r2SCAN+rVV10 predicts that a top La atom (originally bonded to 9 F) carrying 2 tfac (the surface has 2 F fewer; tfac = trifluoroacetylacetonate) on (0001) LaF3 surface (1.33 nm² surface cell) (remark: a state may be metastable) has a QTAIM charge of the La atom of 2.39 e, a total Bader charge on the ligands of -1.55 e, an outward displacement of the La atom of 0.11 Å, a minimum bond length of the La atom to the surface of 2.38 Å and a Nb(La–surface), remaining of 7.
LAK on r2SCAN geometries predicts that an O atom (bonded to 2 Ga and 1 Zn; 3.02 Å from the defect) (the higher in coupling of 2 such) at an O vacancy holding two H (charge 0; as two H on metals; the missing O was bonded to 2 Ga and 1 Zn; nearest metals Ga at 1.8 Å, Ga at 2.1 Å, Zn at 2.1 Å, Ga at 3.5 Å and Zn at 3.7 Å) in amorphous Ga-Zn-O with Ga:Zn = 1:1 (remark: such values missed their lab check; a learned potential made the glass) has an oxygen-17 quadrupolar coupling C_Q of 6.10 MHz.
r2SCAN predicts that a primary As recoil in ordered In0.5Ga0.5As (CuAu-ordered zinc blende structure, bonded to 2 Ga and 2 In, 144-atom cell at 0 K, kicked along [1 -0.15 -0.7], 42° from pointing at a bonded neighbour, on a line that passes 1.1 Å from the As atom 4.2 Å ahead, one trajectory after a recoil of 15.7 eV) (remark: not checked against measurements) has a trajectory's peak potential energy above that of the defect-free crystal of 12.21 eV.
r2SCAN ΔSCF on r2SCAN+rVV10 geometries gives an F atom (bonded to C; one of 6 alike) of intact adsorbed hexafluoroacetylacetone (enol) on amorphous Al2O3 surface with F at an areal density of 7.2 atoms/nm² (surface concentration Γ = 0.90 nm⁻²) (remark: not checked against measurements; one small patch, and a learned potential made the glass; the surface is metastable, as it has a lower form) a core-level F 1s binding-energy shift relative to F bonded to C in gaseous Hhfac, a mean over 6 such atoms of 0.21 eV, an initial-state part of the F 1s shift (relative to F bonded to C in gaseous Hhfac, a mean over 6 such atoms) of 0.79 eV and a final-state (screening) part of the F 1s shift (relative to F bonded to C in gaseous Hhfac, a mean over 6 such atoms) of -0.58 eV.
optB88-vdW//rev-vdW-DF2 gives CH2 on Ru(0001) with 1.3 cod nm⁻² preadsorbed (1.59 nm² cell, cod: 1,5-cyclooctadiene) (remark: the same calculation in rev-vdW-DF2 missed its lab check on clean surfaces) a reaction energy of formation from gaseous CH4 and gaseous H2 of 0.55 eV.
r2SCAN gives Ge on Ga's site at the As core of the 90° Shockley partial in GaAs (F-43m) (Burgers vector 1/6⟨112⟩, line along ⟨110⟩, glide plane (111), core structure: glide set, with the double-period reconstruction, one defect per 16.0 Å of line) (remark: not checked against measurements; includes the potential of a charged line, which depends on the cell) a charge transition level ε(+1/-1) at the dislocation core, relative to the bulk VBM of 0.34 eV, a charge transition level ε(-1/-2) at the dislocation core, relative to the bulk VBM of 0.46 eV and a charge transition level ε(-2/-3) at the dislocation core, relative to the bulk VBM of 0.72 eV.
LAK on r2SCAN geometries predicts that an O atom (bonded to 4 Zn; 3.36 Å from the defect) at an O vacancy (charge +2; the missing O was bonded to 2 In and 2 Zn; nearest metals Zn at 2.0 Å, In at 2.4 Å, Zn at 2.6 Å, In at 2.9 Å and Zn at 3.3 Å) in amorphous In-Zn oxide (In:Zn = 1:5) (remark: such values missed their lab check; a learned potential made the glass) has an oxygen-17 quadrupolar coupling C_Q of 1.85 MHz.
HSE06 ΔSCF gives an added Cl atom (bonded to 2 Ga at 2.26 to 2.48 Å with an angle of 120°; 6.4 Å into the amorphous InGaZnO4 from the interface) at an O vacancy with added Cl (charge +1; 6.4 Å into the amorphous InGaZnO4 from the interface) in a stack of amorphous SiO2 on amorphous InGaZnO4 (model 2) (remark: atoms' shifts narrowly missed their lab check; one small model of the interface; includes a wider rearrangement of the stack) a Cl 2p3/2 peak position (binding energy, amorphous InGaZnO4 VBM at zero, calibrated to one experimental peak) of 197.44 eV.
harmonic transition-state theory on optB88-vdW//rev-vdW-DF2 gives AlI3* dissociation into AlI2* and I* on Al-terminated Al3Ti(110) with 17.9 preadsorbed Ti atoms per nm² (surface cell area 1.4 nm²) (remark: the same calculation in rev-vdW-DF2 missed its lab check on clean surfaces' barriers; the surface itself rearranges; the program warned about an electronic state; the saddle is mainly another motion than the bond's breaking; may be too fast, as any rise to the separated fragments isn't counted; further bonds break past the saddle) a log10 of the probability of reaction per surface impingement from the gas at 300 °C of 0.0.
HSE06 ΔSCF on r2SCAN+rVV10 geometries predicts that an N atom (in NH2; bonded to 2 H, and to 2 In of the surface) of the adsorbed product of the step OH* + NH3 → NH2* + H2O on bixbyite-phase In2O3(111) after hydroxylation, with 3.4 OH/nm² in bridging positions (surface concentration Γ = 0.56 nm⁻²) (remark: the product may have lower forms) has a BE(N 1s) relative to E_vac of the surface prior to adsorption (single-line experimental calibration) of 402.36 eV.
rev-vdW-DF2 gives the band of the Si-H stretch of SiH bonded to four Mo (one mode per cell) at the reacting site before the step SiH2* → SiH* + H* (earlier: SiH4 dissociates at its bond to H, then the fragment gives H to the face) on bare (110)-oriented Mo (cell area 1.1 nm²) (remark: such values missed their lab check in r2SCAN+rVV10) a harmonic normal-mode frequency of 2111 1/cm.
BEEF-vdW on rev-vdW-DF2 geometries gives an ordered monolayer of the amine C6H7N (R-NH2 → RNH2*, R = phenyl) on adsorbate-free monoclinic ZrO2(-111) surface (remark: not checked against measurements; a small difference, which magnifies errors) a differential reaction energy per molecule from 2.25 to 4.51 molecules/nm² (negative = favorable) of -0.4 eV.
HSE06 gives interstitial O near the interface of HfO2 on Si(001) (0.5 Å into the amorphous HfO2 from interface 1, the upper (001) face of Si against HfO2, bonded to 1 Hf + 2 Si at charge 0, bonded to 1 Hf + 1 Si at charge -2) (remark: one site in one model; one charge is only metastable; includes a wider rearrangement of the stack; its rebonding leaves an atom further out short of a bond; not converged with the cell's size; this method missed its lab check) a trap energy ET − EV for the -1/-2 transition, referenced to the Si valence band of -0.55 eV, a separation of the Si conduction-band bottom from the -1/-2 charge-state transition level, E_CBM − ε of 1.68 eV, a (-1/-2) charge transition level above the VBM of amorphous HfO2 of 1.63 eV and an E_CBM(a-HfO2) − ε(-1/-2) of 3.92 eV.
HSE06 predicts that Ge on Si's site next to N on Si's site in diamond cubic Si (Fd-3m) (net spin 1 μB at charge 0 and 0 μB at charge -1) (remark: such energies were too low in their lab check) has a vertical optical transition energy for electron ionization at q = -1 of 0.58 eV, a vertical emission energy for radiative hole capture at charge state -1 of 0.56 eV and a Franck-Condon photoionization energy for hole release from charge 0 of 1.11 eV.
LAK with a full core hole on r2SCAN geometries predicts that an O atom (neighbours Ga at 1.83 Å (which has 4 O), Ga at 1.85 Å (4 O), Zn at 1.98 Å (4 O)) in amorphous Ga-Zn-O with Ga:Zn = 2:1 (quenched sample no. 6, free of defects, convolved with a 1 eV broadening function, energies calibrated on the observed peak of ZnO) (remark: not checked against measurements; a learned potential made the glass) has an oxygen K-edge photoabsorption cross section at peak 1 of 3 of 1.13 Mb, an O K-edge XANES peak height (absolute cross section, 2nd of 3 peaks) of 0.61 Mb and an O K-edge XAS peak height (absolute cross section, 3rd of 3 peaks) of 0.47 Mb.
r2SCAN-D4//ωB97X-D3(BJ) predicts that the product complex of the gas-phase reaction Mo(N(CH3)2)4 + Si(NH2)4 → Mo(N(CH3)2)3(NH2) + Si(NH2)3(N(CH3)2) (singlet; second reactant: a molecular model of an amino group; surface modeled: silicon nitride) (remark: not checked against measurements; spin-contaminated) has a H(298 K) − ΣH(free reactants, 298 K) of -0.1 kJ mol⁻¹.